Computed values

compound & space group & system & functional & result \\
\hline
Zr$_3$FeAl$_3$Si$_2$ & No. 189 & - & r2SCAN+rVV10+SOC & DOS near E$_F$ (about ±0.4 eV) 0.585 states/eV per atom \\
FeRh$_4$ZnIn$_2$ & No. 123 & Sn incorporated on the In sublattice (site 1 of 2), dopant: Sn, 25% & r2SCAN meta-GGA & DOS near E$_F$ (about ±0.4 eV) 0.425 states/eV per atom; degree of spin polarisation around E$_F$ -38.58 %; total magnetization of the cell 8.996 μ_B; maximum local spin moment 3.505 μ_B \\